Computed values

compound	symmetry	case	theory	remark	calculated band gap [eV]	experiment
C14H8CuAs6O2	P-1	at 3 GPa	HSE06+D3(BJ)	-	0.0	-
In3Ga5Se5S3	P3m1, No. 156	+1.5% biaxial (0001) strain at constant perpendicular cell length	HSE06+D3(BJ)	-	1.4	-
MgPb4SSe4	I4/m, No. 87	+1% biaxial (001) strain at constant perpendicular cell length	HSE06	-	1.4	-
CsNa2TaSe3O	Cm, No. 8	pressure: 3 GPa	LDA	-	2.6	-
BaAg2GeSSe3	Cm, No. 8	ε = -2.25% along [100], all other strain components zero	r2SCAN	-	0.5	-
C7H4Br2O	P21/m	+3% biaxial strain in the (010) plane, other dimensions held	rVV10	-	1.9	-
TiCr2Ag9	P4/mmm, No. 123	-	r2SCAN	-	0.0	-
CuAgSb2O4	Pmn21, No. 31	-	HSE06	-	1.3	-
In8Al2P8BiSb	Pm, No. 6	-	HSE06	-	0.5	-
CaAu4P2	Cmmm, No. 65	-	MS2	-	0.0	-
Li2Ga2Se3Te	C2, No. 5	fixed Li2Ga2S3Te cell	PBEsol	-	2.1	-
Nb5Se2	I4/mmm, No. 139	-	rVV10	-	0.0	-
rhombohedral Sb2Se3	-	-	r2SCAN+rVV10	-	0.1	Sb2Se3 (orthorhombic, Pnma): band gap = 1.2 eV
CaLa2Ag6	P6/mmm, No. 191	uniaxial strain ∥ [11-20]: -2.4%	HSE06	-	0.0	-
Li2TiBr6	P-31m	-	LDA	-	1.5	-
BaAg2AlTe4	I-42m, No. 121	-	r2SCAN	-	0.0	-
IrPd8	I4/mmm, No. 139	fixed IrFe8 cell	HSE06	doubtful: it relaxed to a cell whose proportions differ from the given one's by over 8%	0.0	-
C6Al2Cl10N2S4	P-1	-	LDA	-	0.8	-
NbVF6	I4/mmm, No. 139	+2% biaxial strain parallel to (110)	BEEF-vdW	-	0.0	-
Cs2Ag2ZrSe4	C222	C222 order with 50% unlike pairs	PBEsol	-	1.4	-
SiO2	I41/amd, No. 141	-	r2SCAN+D3(BJ)	-	7.4	SiO2 (phase not stated): band gap = 9.0 eV (indirect)
SrAuAl2Ge	I4mm, No. 107	pressure: 1 GPa	HSE06	-	0.0	-
MnFeIr2Co2Pb2	P-4m2, No. 115	fixed MnFeIr2Co2Ga2 cell	PBEsol+DMFT	-	0.0	-
Ti4MoWNi2	P4/mmm	-	HSE06	-	0.0	-